## net reaction MoF₅(g) + 5Al(CH₃)₃(g) = Mo(s) + 5Al(CH₃)₂F(g) + (5/2)C₂H₆(g)
rev-vdW-DF2 results
remark: this method missed its lab check, putting depositions too far uphill
electronic reaction energy: -8.12 eV
reaction free energy with each gas at 1 bar (200 °C): -8.40 eV
reaction free energy with each gas at 1 bar (300 °C): -8.50 eV
reaction free energy with each gas at 1 bar (400 °C): -8.60 eV